Simulation summary

We ran r²SCAN on BiGaAu5 (space group P4/mmm, tetragonal) and found that its ρλ product along the least favorable axis is 14.2 ×10⁻¹⁶ Ω m².

We ran r²SCAN on AlZn2Mg4 (space group R-3m, rhombohedral) and found that its ρλ product along the least favorable axis is 12.6 ×10⁻¹⁶ Ω m².

We ran r2SCAN+rVV10 on Y5Si2Te2 (space group Cmce, orthorhombic) and found that its ρλ product along the least favorable axis is 40.1 ×10⁻¹⁶ Ω m² and its current spin polarisation P is 2 %.

When Sc7C2Bi3 (space group Cmmm, orthorhombic) is calculated with r²SCAN, the ρλ product along the least favorable axis is 147 ×10⁻¹⁶ Ω m².

When AgCuY2 (space group Amm2, orthorhombic) is calculated with r²SCAN, the ρλ product along the least favorable axis is 18.1 ×10⁻¹⁶ Ω m².

We ran r²SCAN on GaEr (space group Cmcm, orthorhombic) and found that its ρλ product along the least favorable axis is 27.8 ×10⁻¹⁶ Ω m² and its current spin polarisation P is 35 %.

We ran r²SCAN on SnAgMg6 (space group P4/mmm, tetragonal) and found that its ρλ product along the least favorable axis is 12.1 ×10⁻¹⁶ Ω m².

We ran r²SCAN on Ni2Rh9Cu (space group P4/mmm) and found that its ρλ product along the least favorable axis is 8.35 ×10⁻¹⁶ Ω m² and its current spin polarisation P is 20 %.